First-principles data

Crystal & Case & Method & Remark & Result \\
\hline
hydroxylated MgO(111), with 13.1 bridging OH per nm² & Mo atom (bonded to 2 O and 2 Cl, and to O of the surface) of intact adsorbed MoO2Cl2, coverage 1.09 per nm² & PBEsol ΔSCF on r2SCAN+rVV10 geometries & not checked against measurements; a bond of the surface opens; less sure, as electrons probably drifted into a level that the hole pulls down; less sure for a transition metal in a compound & core-level Mo 3d5/2 binding-energy shift (relative to Mo bonded to 2 O and 2 Cl in gaseous MoO2Cl2) -4.50 eV \\
clean (110)-oriented In0.5Ga0.5As surface & Mo atom (bonded to 2 O and 2 Cl, and to As of the surface) of intact adsorbed MoO2Cl2, at a coverage of 0.69/nm² & r2SCAN ΔSCF on r2SCAN+rVV10 geometries & not checked against measurements; the alloy is an ordered stand-in; less sure, as electrons probably drifted into a level that the hole pulls down; less sure for a transition metal in a compound & core-level Mo 3d5/2 binding-energy shift (relative to Mo bonded to 2 O and 2 Cl in gaseous MoO2Cl2) -3.64 eV; final-state (screening) part of the Mo 3d5/2 shift (relative to Mo bonded to 2 O and 2 Cl in gaseous MoO2Cl2) -3.29 eV \\
surface-fluorinated monoclinic HfO2(001) bearing 7.6 bridging fluorine atoms per square nanometer & Mo atom (in F5Mo; bonded to 5 F, and to O of the surface) of reacted MoF6 (split into F5Mo (on Hf and O) and F (on Hf)), at a coverage of 0.95/nm² & PBEsol ΔSCF on r2SCAN+rVV10 geometries & not checked against measurements; one of several forms of this termination; the surface is metastable, as it has a lower form; other products may be lower; less sure, as electrons probably drifted into a level that the hole pulls down; less sure for a transition metal in a compound & core-level Mo 3d5/2 binding-energy shift (relative to Mo bonded to 6 F in gaseous MoF6) -2.71 eV \\
hydroxylated ZnO(10-10) surface of wurtzite with 3.0 terminal OH, 3.0 bridging OH and 3.0 H2O molecules per nm² & Mo atom (in F6Mo; bonded to 6 F, and to O of the surface) of reacted MoF6 (turned into F6MoO (with O from the slab, on Zn)), at a coverage of 0.75/nm² & PBEsol ΔSCF on r2SCAN+rVV10 geometries & not checked against measurements; other products may be lower; less sure, as electrons probably drifted into a level that the hole pulls down; less sure for a transition metal in a compound & core-level Mo 3d5/2 binding-energy shift (relative to Mo bonded to 6 F in gaseous MoF6) -4.95 eV \\
pristine Pd(111) & Mo atom (in Cl4Mo; bonded to 4 Cl, and to 4 Pd of the surface) of the adsorbed product of the step MoCl5 → MoCl4* + Cl*, at a coverage of 0.95/nm² & r2SCAN ΔSCF on r2SCAN+rVV10 geometries & not checked against measurements; may be in another magnetic state; the product may have lower forms; may include a change of magnetic state; less sure for a transition metal in a compound & core-level Mo 3d5/2 binding-energy shift (relative to Mo bonded to 6 C in gaseous hexacarbonylmolybdenum, after adding the adsorbate-free surface's work function) -1.21 eV; final-state (screening) part of the Mo 3d5/2 shift (relative to Mo bonded to 6 C in gaseous hexacarbonylmolybdenum, after adding the adsorbate-free surface's work function) -3.84 eV \\
(110) surface of tungsten with a 2×1 superstructure of oxygen in threefold hollows at half-monolayer coverage & Mo atom (in F5Mo; bonded to 5 F, and to O of the surface) of reacted MoF6 (split into F5Mo (on O and W) and F (on W)), at a coverage of 0.88/nm² & r2SCAN ΔSCF on r2SCAN+rVV10 geometries & not checked against measurements; other products may be lower; less sure for a transition metal in a compound & core-level Mo 3d5/2 binding-energy shift (relative to Mo bonded to 6 F in gaseous MoF6, after adding the adsorbate-free surface's work function) -8.10 eV; initial-state part of the Mo 3d5/2 shift (relative to Mo bonded to 6 F in gaseous MoF6, after adding the adsorbate-free surface's work function) -3.18 eV; final-state (screening) part of the Mo 3d5/2 shift (relative to Mo bonded to 6 F in gaseous MoF6, after adding the adsorbate-free surface's work function) -4.92 eV \\
hydroxylated bixbyite Y2O3(111) substrate with 3.1 × 10¹⁴ bridging OH groups/cm² & Mo atom (in ClMoO2; bonded to 2 O and Cl, and to 2 O of the surface) of reacted MoO2Cl2 (split into ClMoO2 (on O and Y) and Cl (on Y)), at a coverage of 0.52/nm² & r2SCAN ΔSCF on r2SCAN+rVV10 geometries & not checked against measurements; other products may be lower; less sure, as electrons probably drifted into a level that the hole pulls down; less sure for a transition metal in a compound & core-level Mo 3d5/2 binding-energy shift (relative to Mo bonded to 2 O and 2 Cl in gaseous MoO2Cl2) -3.58 eV; final-state (screening) part of the Mo 3d5/2 shift (relative to Mo bonded to 2 O and 2 Cl in gaseous MoO2Cl2) -1.70 eV \\
hydroxylated anatase TiO2(001) surface (4.7 terminal OH/nm²) & Mo atom (bonded to 2 O and 2 Cl, and to O of the surface) of intact adsorbed MoO2Cl2, at a coverage of 0.78/nm² & PBEsol ΔSCF on r2SCAN+rVV10 geometries & not checked against measurements; the real surface's full reconstruction is left out; less sure, as electrons probably drifted into a level that the hole pulls down; less sure for a transition metal in a compound & core-level Mo 3d5/2 binding-energy shift (relative to Mo bonded to 2 O and 2 Cl in gaseous MoO2Cl2) -1.23 eV \\